compound & case & method & remark & result \\
\hline
gaseous IrF3(OH) & name: trifluoro(hydroxo)iridium & binary-encounter-Bethe (BEB) theory on G0W0 levels//ωB97X-D3(BJ) & not checked against measurements & peak total electron-impact ionization cross section 10.6 Å²; electron energy at the peak of the ionization cross section 104 eV \\
gaseous AlEt & name: ethylaluminium & binary-encounter-Bethe (BEB) theory on Hartree-Fock orbitals with an ωB97M-V threshold & this method missed its lab check & peak total electron-impact ionization cross section 9.78 Å² \\